Calculations on a germanium vacancy close to the interface between SiO2 and Si0.75Ge0.25(001) strained to the Si lattice constant (z = 6.1 Å into Si0.75Ge0.25, with z = 0 at interface 2, site surrounded by 1 Ge and 3 Si nearest neighbours) with r2SCAN meta-GGA (remark: one site in one model; a nearby site is lower; a lower state of another sort isn't counted; not converged with the cell's size; the same calculation in HSE06 missed its lab check) yield a (0/-1) charge transition level above the VBM of Si0.75Ge0.25 of 0.23 eV. With rev-vdW-DF2, we obtain for OH adsorbed on Al/Co-terminated CoAl(110) precovered with 6.6 AlCl per nm² (0.91 nm² cell) a total net Bader charge summed over the adsorbate atoms of -0.84 e, a ΔΦ (after minus before adsorption) of -0.15 eV and an ω_max of the adsorbate (harmonic) of 3593 1/cm. Calculations on zinc blende Zn0.67Mg0.33O with Sc on 4.17% of the cation sites and compensating vacancies on 2.08% of the cation sites (stress-free, one quasi-random Zn29Mg16Sc2O48 cell) with DFT-LDA (remark: not checked against measurements) yield an a lattice parameter of 4.512 Å. With LAK on r2SCAN geometries, we obtain for a Ga atom (bonded to 4 O; 3.28 Å from the defect) at an O vacancy holding one H (charge -1; as H on metal; the missing O was bonded to 1 In, 1 Ga and 1 Zn; nearest metals Zn at 1.7 Å, In at 2.0 Å, Ga at 2.6 Å, Ga at 3.4 Å and Ga at 3.6 Å) in a-InGaZnO4 (cooling rate 3 K/ps) (remark: such values missed their lab check; a learned potential made the glass; metals trap two of the electrons, and in HSE06 such forms are almost never as stable as charge +1) a ⁷¹Ga quadrupolar coupling constant C_Q of 12.8 MHz. With LAK on r2SCAN geometries, we obtain for Li-doped ZnSe (F-43m, 3.4×10²⁰ cm⁻³, 1.56% of Zn sites substituted) (periodically doped with neutral impurities, r2SCAN cell parameters from before doping, excluding SOC) (remark: not checked against measurements) a valence band maximum minus Fermi energy for the pristine crystal with an equal number of holes in the rigid-band picture of 0.089 eV and an electronic density of states at EF from the undoped band structure, held rigid with the same number of valence band holes of 5.8e+21 per eV per cm³. With LAK on r2SCAN geometries, we obtain for SnO2 (P42/mnm) with Se on 4.17% of the Sn sites (1.1×10²¹ cm⁻³) (periodic array of neutral dopants, at the undoped r2SCAN lattice, no spin-orbit coupling) (remark: not checked against measurements) a mean energy of the Se p level in the conduction band above the valence band edge of 4.70 eV, a bottom of the Se p level in the conduction band (above the valence band edge) of 4.56 eV, a top of the Se-p-derived conduction-band states above the valence band maximum of 5.06 eV, a filling of the conduction-band Se p level of 0.0 % and a share on Se of the Se p level in the conduction band of 39 %. With PW6B95-D3(BJ)//ωB97X-D3(BJ), we obtain for the gas-phase protolysis Ga(C2H5)3 + CH3CH2OH → Ga(CH3CH2O)(C2H5)2 + C2H6 (remark: the same calculation in ωB97M-V missed its lab check on activation energies) an enthalpy of activation at 298 K (singlet pathway, from separated reactants) of 27.9 kJ mol⁻¹. With r2SCAN+rVV10 on rescaled PBEsol geometries, we obtain for atomic sulfur adsorbed on the (0001) surface of hexagonal Ru (space group P63/mmc) (unreconstructed vicinal (01-19), close-packed A step (square microfacet), alternating A/B steps, avg. terrace width 10.5 Å, S site: fcc (mid-terrace), coordination: 3 Ru (terrace), 1 S/8.1 Å of step) (remark: not checked against measurements) an energy relative to the most stable terrace site of 0.15 eV.